When MoOCl4 adsorbed on a full inhibitor layer of ethanol (bound by EtOH + OH* → C2H5O* + H2O; 5.4 per nm²), less one molecule per cell, on amorphous Al2O3 film surface with an areal OH density of 7.2/nm² (slab cell with a surface area of 1.11 nm²) is calculated with r2SCAN+rVV10 (remark: one patch of a glass that a learned potential made; the slab has a lower form), the d_min(O_molecule–Al_surface) is 2.30 Å, the height of the precursor Mo atom above the topmost heavy atom of the undisturbed layer is 0.0 Å and the q_Bader of the adsorbed molecule is -0.35 e.